DFT results

- CdSe in F-43m, slip by 1/6[11-2] on (111), in the glide set: DFT (r2SCAN) (remark: not checked against measurements) unstable stacking energy, atoms relaxed only perpendicular to the fault plane 576 mJ/m², fraction of the full slip at which the generalized stacking fault energy peaks, relaxed only along the normal 0.5, theoretical shear strength from the maximum slope of the γ-surface slip path, with relaxation only perpendicular to the slip plane 7.64 GPa, γ-surface energy at the full slip vector, atoms relaxed only perpendicular to the slip plane 1.6 mJ/m²
- elemental silicon in Fd-3m, glide on (111) with slip vector 1/6[11-2], glide set, ε_zz = +3% with z normal to the slip plane, energies as enthalpies at the resulting constant σ_zz: DFT (r2SCAN) (remark: not checked against measurements) unstable stacking energy, atoms relaxed only perpendicular to the fault plane 1763 mJ/m², fraction of the full slip at which the generalized stacking fault energy peaks, relaxed only along the normal 0.5, theoretical shear strength from the maximum slope of the γ-surface slip path, with relaxation only perpendicular to the slip plane 26.41 GPa, γ-surface energy at the full slip vector, atoms relaxed only perpendicular to the slip plane 34.3 mJ/m²
- cadmium(II) sulfide in P6_3mc, glide on (0001) with slip vector 1/3[2-1-10], shuffle set: PBEsol on r²SCAN geometries (remark: not checked against measurements) unstable stacking energy, atoms relaxed laterally as well as along the fault normal 475 mJ/m²
- gallium(III) phosphide in F-43m, glide on (001) with slip vector 1/2[110], glide plane in the 1.36 Å interlayer gap: PBEsol on r²SCAN geometries (remark: not checked against measurements) unstable stacking energy, atoms relaxed only perpendicular to the fault plane 2410 mJ/m²
- magnesium metal in P6_3/mmc, glide on (10-10) with slip vector 1/3[-12-10]: LDA on r²SCAN geometries (remark: not checked against measurements) unstable stacking energy, atoms relaxed only perpendicular to the fault plane 220 mJ/m²
- cobalt disilicide in Fm-3m, slip along [100] on the (001) plane, interplanar spacing at the slip plane 1.29 Å, 3% compressive strain normal to the slip plane, work against the constant normal stress included: RPBE on r²SCAN geometries (remark: not checked against measurements) unstable stacking energy, atoms relaxed laterally as well as along the fault normal 1925 mJ/m²
- gallium(III) nitride in P6_3mc, glide on (10-10) with slip vector 1/3[-12-10], slip plane in the smaller of the interplanar spacings, 0.92 Å: PBEsol on r²SCAN geometries (remark: not checked against measurements) unstable stacking energy, atoms relaxed laterally as well as along the fault normal 2651 mJ/m²
- aluminium nitride in P6_3mc, glide on (10-10) with slip vector 1/3[-12-10], slip plane between atomic planes 1.79 Å apart, p = 10×10²⁰ cm⁻³: DFT (r2SCAN) (remark: not checked against measurements) unstable stacking energy, atoms relaxed only perpendicular to the fault plane 2716 mJ/m², fraction of the full slip at which the generalized stacking fault energy peaks, relaxed only along the normal 0.5, theoretical shear strength from the maximum slope of the γ-surface slip path, with relaxation only perpendicular to the slip plane 27.91 GPa
- carborundum in P6_3mc, glide on (0001) with slip vector 1/3[2-1-10], 4H polytype, shuffle set, p = 2×10²⁰ cm⁻³: HSE06 on r²SCAN geometries (remark: not checked against measurements) unstable stacking energy, atoms relaxed only perpendicular to the fault plane 4337 mJ/m²
- AlAs in F-43m, slip by 1/2[1-10] on (111), in the glide set: HSE06 on r²SCAN geometries (remark: not checked against measurements) unstable stacking energy, atoms relaxed only perpendicular to the fault plane 3991 mJ/m²
- molybdenum monophosphide in P-6m2, glide on (0001) with slip vector 1/3[11-20]: LDA on r²SCAN geometries (remark: not checked against measurements) unstable stacking energy, atoms relaxed laterally as well as along the fault normal 2285 mJ/m²
- TiSi2 in Cmcm, slip by [001] on (010), between atomic planes 1.58 Å apart, axes a < c < b: DFT (r2SCAN) (remark: not checked against measurements) unstable stacking energy, atoms relaxed only perpendicular to the fault plane 2317 mJ/m², fraction of the full slip at which the generalized stacking fault energy peaks, relaxed only along the normal 0.5, theoretical shear strength from the maximum slope of the γ-surface slip path, with relaxation only perpendicular to the slip plane 28.93 GPa
- ScN in Fm-3m, slip by 1/6[-1-12] on (111): LDA on r²SCAN geometries (remark: not checked against measurements) unstable stacking energy, atoms relaxed only perpendicular to the fault plane 2177 mJ/m², γ-surface energy at the full slip vector, atoms relaxed only perpendicular to the slip plane 2174 mJ/m²
- zinc(II) oxide in P6_3mc, glide on (0001) with slip vector 1/3[1-100], glide-set plane, n-type with a carrier density of 2×10²⁰ cm^-3: PBEsol on r²SCAN geometries (remark: not checked against measurements) unstable stacking energy, atoms relaxed only perpendicular to the fault plane 952 mJ/m², γ-surface energy at the full slip vector, atoms relaxed only perpendicular to the slip plane 52.4 mJ/m²
- elemental silver in Fm-3m, glide on (111) with slip vector 1/6[11-2], biaxially stretched by 2% in the plane: DFT (r2SCAN) (remark: not checked against measurements) unstable stacking energy, atoms relaxed only perpendicular to the fault plane 118 mJ/m², fraction of the full slip at which the generalized stacking fault energy peaks, relaxed only along the normal 0.52, theoretical shear strength from the maximum slope of the γ-surface slip path, with relaxation only perpendicular to the slip plane 2.12 GPa, γ-surface energy at the full slip vector, atoms relaxed only perpendicular to the slip plane 19.2 mJ/m²
- indium metal in I4/mmm, slip along [010] on the (001) plane: PBEsol on r²SCAN geometries (remark: not checked against measurements) unstable stacking energy, atoms relaxed only perpendicular to the fault plane 53.7 mJ/m²
- boron nitride in F-43m, glide on (111) with slip vector 1/6[11-2], glide-type plane, not shuffle: LDA on r²SCAN geometries (remark: not checked against measurements) unstable stacking energy, atoms relaxed only perpendicular to the fault plane 3775 mJ/m², γ-surface energy at the full slip vector, atoms relaxed only perpendicular to the slip plane 191 mJ/m²
- moly disilicide in I4/mmm, slip along [100] on the (011) plane, cut at d = 1.00 Å, normal strain ε_⊥ = +3% (tension positive), with the work term of the constant normal stress included: RPBE on r²SCAN geometries (remark: not checked against measurements) unstable stacking energy, atoms relaxed only perpendicular to the fault plane 1346 mJ/m²
- WSi2 in I4/mmm, slip by [100] on (001), between atomic planes 1.32 Å apart: LDA on r²SCAN geometries (remark: not checked against measurements) unstable stacking energy, atoms relaxed only perpendicular to the fault plane 3416 mJ/m²
- Ge in Fd-3m, slip by 1/6[11-2] on (111), in the glide set: PBEsol on r²SCAN geometries (remark: not checked against measurements) unstable stacking energy, atoms relaxed only perpendicular to the fault plane 1478 mJ/m², γ-surface energy at the full slip vector, atoms relaxed only perpendicular to the slip plane 70.5 mJ/m²
- copper dialuminide in I4/mcm, glide on (011) with slip vector 1/2[1-11], glide plane in the 1.19 Å interlayer gap: RPBE on r²SCAN geometries (remark: not checked against measurements) unstable stacking energy, atoms relaxed only perpendicular to the fault plane 792 mJ/m²
- rhodium aluminide in Pm-3m, slip along [001] on the (110) plane, biaxially stretched by 2% in the plane: PBEsol on r²SCAN geometries (remark: not checked against measurements; the true top may lie between two points) unstable stacking energy, atoms relaxed laterally as well as along the fault normal 901 mJ/m²
- gold in Fm-3m, glide on (111) with slip vector 1/6[11-2]: PBEsol on r²SCAN geometries (remark: not checked against measurements) unstable stacking energy, atoms relaxed only perpendicular to the fault plane 91.4 mJ/m², γ-surface energy at the full slip vector, atoms relaxed only perpendicular to the slip plane 31.5 mJ/m²
- CdTe in F-43m, slip by 1/2[1-10] on (111), in the glide set: LDA on r²SCAN geometries (remark: not checked against measurements) unstable stacking energy, atoms relaxed only perpendicular to the fault plane 1805 mJ/m²
- aluminium oxide in R-3c, glide on (0001) with slip vector 1/3[11-20], glide plane in the 0.48 Å interlayer gap: DFT (r2SCAN) (remark: not checked against measurements) unstable stacking energy, atoms relaxed only perpendicular to the fault plane 4031 mJ/m², fraction of the full slip at which the generalized stacking fault energy peaks, relaxed only along the normal 0.56, theoretical shear strength from the maximum slope of the γ-surface slip path, with relaxation only perpendicular to the slip plane 44.35 GPa
- elemental tin in I4_1/amd, glide on (011) with slip vector 1/2[1-11]: PBEsol on r²SCAN geometries (remark: not checked against measurements) unstable stacking energy, atoms relaxed only perpendicular to the fault plane 349 mJ/m²
- Cu3Au in Pm-3m, glide on (111) with slip vector 1/2[1-10], glide plane in the 2.16 Å interlayer gap: LDA on r²SCAN geometries (remark: not checked against measurements) unstable stacking energy, atoms relaxed only perpendicular to the fault plane 586 mJ/m², γ-surface energy at the full slip vector, atoms relaxed only perpendicular to the slip plane 156 mJ/m²
- HfSi2 in Cmcm, slip by [100] on (001), between atomic planes 1.82 Å apart, axes c < a < b: LDA on r²SCAN geometries (remark: not checked against measurements) unstable stacking energy, atoms relaxed only perpendicular to the fault plane 2017 mJ/m²
- NiSi2 in Fm-3m, slip by [100] on (001), between atomic planes 1.39 Å apart, under 2% compressive biaxial strain in the plane: DFT (r2SCAN) (remark: not checked against measurements) unstable stacking energy, atoms relaxed only perpendicular to the fault plane 1770 mJ/m², fraction of the full slip at which the generalized stacking fault energy peaks, relaxed only along the normal 0.42, theoretical shear strength from the maximum slope of the γ-surface slip path, with relaxation only perpendicular to the slip plane 16.99 GPa
- titanium in P6_3/mmc, glide on (0001) with slip vector 1/3[1-100], biaxially stretched by 2% in the plane: LDA on r²SCAN geometries (remark: not checked against measurements) unstable stacking energy, atoms relaxed only perpendicular to the fault plane 422 mJ/m², γ-surface energy at the full slip vector, atoms relaxed only perpendicular to the slip plane 356 mJ/m²
- titanium diboride in P6/mmm, glide on (01-11) with slip vector 1/3[2-1-10], glide plane in the 1.35 Å interlayer gap: LDA on r²SCAN geometries (remark: not checked against measurements) unstable stacking energy, atoms relaxed only perpendicular to the fault plane 5151 mJ/m²
- indium(III) phosphide in F-43m, glide on (111) with slip vector 1/2[1-10], shuffle-set slip, in-plane biaxial strain of +2% (positive = tensile): HSE06 on r²SCAN geometries (remark: not checked against measurements; the cell has little or no gap) unstable stacking energy, atoms relaxed laterally as well as along the fault normal 1004 mJ/m²